Computed values

fluorite-type nickel disilicide, -4.5% uniaxial strain along [001]; PBEsol (remark: without LO-TO splitting); top optical phonon: 390 cm-1
rhombohedral ZnBi$_2$TiO$_6$ [R3, #146]; PBE (remark: doubtful); hole mass (harmonic mean over directions): 1.524 m_e
monoclinic PdNi$_3$Ge$_2$Si$_2$ [Pm, #6], at 10 GPa; PBEsol; density of states within about 0.2 eV of the Fermi level: 0.268 states/eV per atom
orthorhombic TiTa [Cmmm, #65], +2.4% uniaxial strain along [100], other dimensions held; rSCAN; density of states within about 0.2 eV of the Fermi level: 1.757 states/eV per atom; mean Fermi velocity: 3.436 10⁵ m/s
C15 LuCo$_2$; PBE (remark: doubtful); density of states within about 0.2 eV of the Fermi level: 1.158 states/eV per atom
orthorhombic MnVO$_4$ [Cmmm, #65]; r²SCAN; density of states within about 0.2 eV of the Fermi level: 0.233 states/eV per atom; spin polarisation near the Fermi level: 99.99 %; largest spin moment on one atom: 2.709 μB
tetragonal LaSc$_2$S$_4$I [P4/mmm, #123]; PBE; hole mass (harmonic mean over directions): 0.614 m_e
hexagonal HfWN$_2$ [P-6m2, #187]; vdW-DF-cx; computed band gap: 0.00 eV
orthorhombic ordered Mg$_{0.25}$Cd$_{0.25}$Zn$_{0.5}$O [Pmm2, #25]; MACE-MPA-0 (machine-learned potential); energy of formation: -1.74 eV/atom
BiTaO4 [Cmc21], +1.5% uniaxial strain along [100]; PBE; hole mass (harmonic mean over directions): 1.372 m_e; energy relative to the unstrained cell: 3.058 meV/atom; uniaxial stress, positive in tension: 4.569 GPa
rhombohedral nickel monoxide [R-3m, #166]; PBEsol; mean electron mass: 0.90 m_e
orthorhombic In$_2$AlPAs$_2$ [Imm2, #44], +1.5% shear strain between [010] and [001]; TASK; mean electron mass: 0.12 m_e